First-principles data

r2SCAN + harmonic transition-state theory gives an O vacancy near the interface of SiO2 on relaxed Si0.25Ge0.75(001) (5.4 Å into the amorphous SiO2 from interface 1, total charge 0, reaction: Si-Si + H2 → Si-H + H-Si) (remark: one path at one site in one model; may include a change elsewhere in the stack; only H's modes are counted; no tunnelling; not checked against measurements) a forward H/D kinetic isotope effect at 125 °C of 1.9, a forward H/D kinetic isotope effect at 400 °C of 1.9, a kH/kD for the reverse reaction at 125 °C of 2.6 and a kH/kD for the reverse reaction at 400 °C of 1.9.